Computed values

[r²SCAN+rVV10] Rb2NbVH6 (P-3m1): site magnetic moment (max.) = 1.57 μB, saturation magnetic polarisation J_s = 0.00 T